First-principles data

According to DD-RSH-CAM, N on O's site in hexagonal La2O3 (P-3m1) (on the 1a site with 6 La + 6 O neighbours at a mean 2.94 Å) (remark: this charge state isn't settled) has a distance from the N atom to its nearest neighbour, La (charge -1) of 2.68 Å and a displacement of the N atom from the lattice site (charge -1) of 0.01 Å.